Computed values

We ran PBE+D4 on GaInN2 (P-4m2) (+0.5% isotropic strain within the (001) plane) and found that its strain energy per atom is 0.315 meV atom⁻¹ and its average in-plane stress (tensile positive) is 0.895 GPa.